At the RPBE ΔSCF on r2SCAN+rVV10 geometries level, a surface Rh atom (bonded to 9 Rh, and to Cl of the adsorbate; level with the adsorbate-free surface's top heavy atom; one of 3 alike) beside reacted HCl (split into Cl (on Rh) and H (on Rh)) on adsorbate-free Rh (111) facet (coverage 1.01 per nm²) (remark: other products may be lower) shows a Rh 3d5/2 BE (vs. E_F, one-point calibration to experiment) of 306.88 eV and a rhodium 3d5/2 core-electron binding energy shift (ΔCEBE) from the same level in the substrate of -0.34 eV.